First-principles data

Calculations on IrTiO₄ [I4₁md, tetragonal] with DFT-PBEsol (remark: without LO-TO splitting) yield a top zone-centre optical mode of 742 cm⁻¹.
Calculations on Ni₆HfGe₆ [P6/mmm, hexagonal] with DFT-PBEsol (remark: without LO-TO splitting) yield a top zone-centre optical mode of 347 cm⁻¹.
Calculations on NiCo₈Fe₂Mn [Cmm2, orthorhombic] with DFT-PBEsol (remark: doubtful; without LO-TO splitting) yield a top zone-centre optical mode of 273 cm⁻¹.
With SevenNet-0 (machine-learned potential), we obtain for MgZn6Ga2 [Immm] (remark: without LO-TO splitting) a top zone-centre optical mode of 172 cm⁻¹.
Calculations on Ru₂LaGeN [Cmcm, orthorhombic] with PET-MAD-S 1.6 (machine-learned potential) (remark: without LO-TO splitting) yield a top zone-centre optical mode of 737 cm⁻¹.
Calculations on V2WSi2 [P4/mbm] with DFT-PBEsol (remark: without LO-TO splitting) yield a top zone-centre optical mode of 494 cm⁻¹.
With SevenNet-0 (machine-learned potential), we obtain for Zn₂MgF₆ [P3̄1m, trigonal] (remark: without LO-TO splitting) a top zone-centre optical mode of 450 cm⁻¹.
Calculations on PtV₃N [C2/m, monoclinic] with DFT-PBEsol (remark: without LO-TO splitting) yield a top zone-centre optical mode of 679 cm⁻¹.